{"formula": "Ti", "sg": "P6/mmm", "xc": "r²SCAN", "basal-plane resistivity scaling figure of merit (ρ_0λ) [10⁻¹⁶ Ω m²]": 18.48, "ρλ along the c-axis [10⁻¹⁶ Ω m²]": 20.86}
{"formula": "B11 TiAu", "xc": "r²SCAN", "basal-plane resistivity scaling figure of merit (ρ_0λ) [10⁻¹⁶ Ω m²]": 11.26, "ρλ along the c-axis [10⁻¹⁶ Ω m²]": 27.10}
{"formula": "gamma TiAl", "case": "+3% (001) biaxial strain", "xc": "r²SCAN", "basal-plane resistivity scaling figure of merit (ρ_0λ) [10⁻¹⁶ Ω m²]": 8.334, "ρλ along the c-axis [10⁻¹⁶ Ω m²]": 10.94, "energy difference ΔE with respect to the unstrained lattice [meV atom⁻¹]": 16.52, "mean biaxial stress (tension positive) [GPa]": 4.824}
{"formula": "CaC2-type LuC2", "sg": "I4/mmm, #139", "xc": "r²SCAN", "basal-plane resistivity scaling figure of merit (ρ_0λ) [10⁻¹⁶ Ω m²]": 11.38, "ρλ along the c-axis [10⁻¹⁶ Ω m²]": 7.658}
{"formula": "Ta2MoN3", "sg": "P-62m, #189", "xc": "PBEsol", "basal-plane resistivity scaling figure of merit (ρ_0λ) [10⁻¹⁶ Ω m²]": 13.52, "ρλ along the c-axis [10⁻¹⁶ Ω m²]": 6.877, "Poisson's ratio (Voigt–Reuss–Hill average)": 0.312, "isotropic aggregate V_P [km s⁻¹]": 6.460, "isotropic aggregate V_S [km s⁻¹]": 3.374, "elastic-constant Debye temperature T_D [K]": 505.1}
{"formula": "W", "case": "-1% (111) biaxial strain", "xc": "r²SCAN", "basal-plane resistivity scaling figure of merit (ρ_0λ) [10⁻¹⁶ Ω m²]": 8.796, "ρλ along the c-axis [10⁻¹⁶ Ω m²]": 8.831, "energy difference ΔE with respect to the unstrained lattice [meV atom⁻¹]": 5.263, "mean biaxial stress (tension positive) [GPa]": -5.478}
{"formula": "TiRu3", "sg": "I4/mmm, #139", "case": "at the lattice parameters of TiAl3", "xc": "PBEsol", "basal-plane resistivity scaling figure of merit (ρ_0λ) [10⁻¹⁶ Ω m²]": 7.149, "ρλ along the c-axis [10⁻¹⁶ Ω m²]": 6.581}
{"formula": "CsCl-type CoAl", "case": "+0.75% (111) biaxial strain", "xc": "PBEsol", "basal-plane resistivity scaling figure of merit (ρ_0λ) [10⁻¹⁶ Ω m²]": 16.84, "ρλ along the c-axis [10⁻¹⁶ Ω m²]": 16.80, "energy difference ΔE with respect to the unstrained lattice [meV atom⁻¹]": 1.755, "mean biaxial stress (tension positive) [GPa]": 3.264}
{"formula": "ScC2", "sg": "P6/mmm, #191", "case": "at the lattice parameters of ScB2", "xc": "r2SCAN+D3(BJ)", "basal-plane resistivity scaling figure of merit (ρ_0λ) [10⁻¹⁶ Ω m²]": 5.033, "ρλ along the c-axis [10⁻¹⁶ Ω m²]": 9.728}
{"formula": "β-Sn", "sg": "I41/amd", "xc": "PBE", "basal-plane resistivity scaling figure of merit (ρ_0λ) [10⁻¹⁶ Ω m²]": 7.875, "ρλ along the c-axis [10⁻¹⁶ Ω m²]": 9.489}
{"formula": "Hf2Pd", "sg": "I4/mmm", "case": "+0.5% biaxial strain in the (001) plane", "xc": "r²SCAN", "basal-plane resistivity scaling figure of merit (ρ_0λ) [10⁻¹⁶ Ω m²]": 11.99, "ρλ along the c-axis [10⁻¹⁶ Ω m²]": 12.84, "energy difference ΔE with respect to the unstrained lattice [meV atom⁻¹]": 0.527, "mean biaxial stress (tension positive) [GPa]": 0.950}
{"formula": "TaC2", "sg": "P6/mmm, #191", "xc": "PBEsol", "basal-plane resistivity scaling figure of merit (ρ_0λ) [10⁻¹⁶ Ω m²]": 4.428, "ρλ along the c-axis [10⁻¹⁶ Ω m²]": 3.990}
{"formula": "Mo2TaC2N", "sg": "P-3m1, #164", "xc": "PBEsol", "basal-plane resistivity scaling figure of merit (ρ_0λ) [10⁻¹⁶ Ω m²]": 6.229, "ρλ along the c-axis [10⁻¹⁶ Ω m²]": 15.43, "Poisson's ratio (Voigt–Reuss–Hill average)": 0.310, "isotropic aggregate V_P [km s⁻¹]": 7.035, "isotropic aggregate V_S [km s⁻¹]": 3.695, "elastic-constant Debye temperature T_D [K]": 564.1}
{"formula": "VWCO", "sg": "R3m, #160", "xc": "PBEsol", "basal-plane resistivity scaling figure of merit (ρ_0λ) [10⁻¹⁶ Ω m²]": 7.019, "ρλ along the c-axis [10⁻¹⁶ Ω m²]": 51.74}
{"formula": "HfTaCN", "sg": "P4/mmm, #123", "xc": "PBEsol", "basal-plane resistivity scaling figure of merit (ρ_0λ) [10⁻¹⁶ Ω m²]": 7.539, "ρλ along the c-axis [10⁻¹⁶ Ω m²]": 6.993}
{"formula": "Cu", "sg": "Fm-3m", "case": "-0.8% biaxial strain in the (001) plane", "xc": "WC", "basal-plane resistivity scaling figure of merit (ρ_0λ) [10⁻¹⁶ Ω m²]": 6.497, "ρλ along the c-axis [10⁻¹⁶ Ω m²]": 6.443}
{"formula": "α-Hf", "case": "pressure: 2 GPa", "xc": "r²SCAN", "basal-plane resistivity scaling figure of merit (ρ_0λ) [10⁻¹⁶ Ω m²]": 15.19, "ρλ along the c-axis [10⁻¹⁶ Ω m²]": 11.98}
{"formula": "Ru2Ir", "sg": "P-3m1, #164", "xc": "rev-vdW-DF2", "basal-plane resistivity scaling figure of merit (ρ_0λ) [10⁻¹⁶ Ω m²]": 3.759, "ρλ along the c-axis [10⁻¹⁶ Ω m²]": 5.971}
{"formula": "epsilon-HfH2", "sg": "I4/mmm, #139", "xc": "LDA", "basal-plane resistivity scaling figure of merit (ρ_0λ) [10⁻¹⁶ Ω m²]": 19.24, "ρλ along the c-axis [10⁻¹⁶ Ω m²]": 17.98}
{"formula": "B2 AuZn", "sg": "Pm-3m, #221", "case": "uniaxial strain ∥ [111]: -0.5%", "xc": "WC", "basal-plane resistivity scaling figure of merit (ρ_0λ) [10⁻¹⁶ Ω m²]": 8.124, "ρλ along the c-axis [10⁻¹⁶ Ω m²]": 8.011}
{"formula": "Au", "case": "-2% (001) biaxial strain", "xc": "PBE", "basal-plane resistivity scaling figure of merit (ρ_0λ) [10⁻¹⁶ Ω m²]": 8.704, "ρλ along the c-axis [10⁻¹⁶ Ω m²]": 8.483, "mean biaxial stress (tension positive) [GPa]": -1.856}
{"formula": "Zr2HfCN2", "sg": "P-3m1", "xc": "PBEsol", "basal-plane resistivity scaling figure of merit (ρ_0λ) [10⁻¹⁶ Ω m²]": 8.702, "ρλ along the c-axis [10⁻¹⁶ Ω m²]": 10.97, "Poisson's ratio (Voigt–Reuss–Hill average)": 0.222, "isotropic aggregate V_P [km s⁻¹]": 7.281, "isotropic aggregate V_S [km s⁻¹]": 4.350, "elastic-constant Debye temperature T_D [K]": 625.9}
{"formula": "ScAu2", "sg": "I4/mmm, #139", "xc": "r²SCAN", "basal-plane resistivity scaling figure of merit (ρ_0λ) [10⁻¹⁶ Ω m²]": 16.12, "ρλ along the c-axis [10⁻¹⁶ Ω m²]": 17.22}
{"formula": "fluorite-type AuGa2", "case": "uniaxial strain ∥ [001]: +1.5%", "xc": "PBEsol", "basal-plane resistivity scaling figure of merit (ρ_0λ) [10⁻¹⁶ Ω m²]": 10.50, "ρλ along the c-axis [10⁻¹⁶ Ω m²]": 9.651, "energy difference ΔE with respect to the unstrained lattice [meV atom⁻¹]": 0.586, "uniaxial normal stress (compression negative) [GPa]": 0.732}
{"formula": "TiWRuIr", "sg": "P4mm, #99", "case": "at the lattice parameters of TiWRuCu", "xc": "PBEsol", "basal-plane resistivity scaling figure of merit (ρ_0λ) [10⁻¹⁶ Ω m²]": 7.964, "ρλ along the c-axis [10⁻¹⁶ Ω m²]": 27.22}
{"formula": "alpha-LaC2", "case": "pressure: 8 GPa", "xc": "PBEsol", "basal-plane resistivity scaling figure of merit (ρ_0λ) [10⁻¹⁶ Ω m²]": 13.22, "ρλ along the c-axis [10⁻¹⁶ Ω m²]": 9.278}
{"formula": "hcp Ag", "sg": "P63/mmc", "case": "at 4.5 GPa", "xc": "PBEsol", "basal-plane resistivity scaling figure of merit (ρ_0λ) [10⁻¹⁶ Ω m²]": 7.725, "ρλ along the c-axis [10⁻¹⁶ Ω m²]": 8.533}
{"formula": "Ir", "case": "+1.5% (001) biaxial strain", "xc": "optB86b-vdW", "basal-plane resistivity scaling figure of merit (ρ_0λ) [10⁻¹⁶ Ω m²]": 3.681, "ρλ along the c-axis [10⁻¹⁶ Ω m²]": 3.924, "energy difference ΔE with respect to the unstrained lattice [meV atom⁻¹]": 12.61, "mean biaxial stress (tension positive) [GPa]": 9.169}
{"formula": "MoVC2", "sg": "R3m", "xc": "r²SCAN", "basal-plane resistivity scaling figure of merit (ρ_0λ) [10⁻¹⁶ Ω m²]": 8.771, "ρλ along the c-axis [10⁻¹⁶ Ω m²]": 9.175}
{"formula": "Nb2CN", "sg": "P3m1", "xc": "PBEsol", "basal-plane resistivity scaling figure of merit (ρ_0λ) [10⁻¹⁶ Ω m²]": 12.95, "ρλ along the c-axis [10⁻¹⁶ Ω m²]": 5.550}
{"formula": "TiTaCN", "sg": "P4/mmm, #123", "case": "at the lattice parameters of TiHfCN", "xc": "PBEsol", "basal-plane resistivity scaling figure of merit (ρ_0λ) [10⁻¹⁶ Ω m²]": 7.399, "ρλ along the c-axis [10⁻¹⁶ Ω m²]": 7.212}
{"formula": "Y2C", "sg": "R-3m, #166", "case": "ε_biax = -3% in the (0001) plane, all other strains zero", "xc": "PBEsol", "basal-plane resistivity scaling figure of merit (ρ_0λ) [10⁻¹⁶ Ω m²]": 13.90, "ρλ along the c-axis [10⁻¹⁶ Ω m²]": 27.60, "energy difference ΔE with respect to the unstrained lattice [meV atom⁻¹]": 25.72, "mean biaxial stress (tension positive) [GPa]": -6.516}